## initially bare cubic TaN(100), after adsorbing 5.2 Cl per nm², 0.77 nm² cell
r2SCAN+rVV10 results
remark: from a provisional projection; r2SCAN+rVV10's magnetism here may be an artefact; the starting surface has a lower form
mean Cl-Ta ICOHP for added Cl bonded to 1 Ta: -5.25 eV
avg. Cl-Ta bond order from ICOBI, added Cl on 1 Ta: 0.83